DFT results

DFT-PBEsol run on WCrGe2Si2 (space group #38) finished: density of states within about 0.4 eV of the Fermi level = 0.254 states/eV per atom
DFT-PBEsol run on Pt2Sn3 (space group P63/mmc), neutral Sn-on-Pt antisite, 30-atom cell, Pt-rich finished: defect formation energy = 2.88 eV
rev-vdW-DF2 run on Pt3TeSe5 (space group #156) finished: energy of formation = -0.34 eV per atom
DFT-PBE run on Ag3Cu2In (space group #187), Cu(Ag)⁰ center (next to 12 Ag), relative to the pure elements, supercell of 24 atoms finished: defect formation energy = 0.39 eV
DFT (LDA) run on Cd5SeTe4 (space group #160) (remark: doubtful: the gap is so narrow that the bands may be inverted) finished: mean electron mass = 0.04 electron masses
r2SCAN+D3(BJ) run on TiMoS4 (space group #160), As(S) center (site 2 of 4), site fraction 1/16 finished: density of states within about 0.4 eV of the Fermi level = 0.252 states/eV per atom
HSE03 run on Cd3Hg3S2Se4 (space group #156), Vac(Hg)⁰ center (site 2 of 3), 36-atom supercell finished: theoretical widest gap near the Fermi level = 0.543 eV, theoretical gap between filled and empty levels = 0.000 eV, largest spin moment on one atom = 0.000 μB
PET-MAD-S 1.6 (machine-learned potential) run on Ta2CuAl (space group Pmmm) finished: energy of formation = -0.07 eV per atom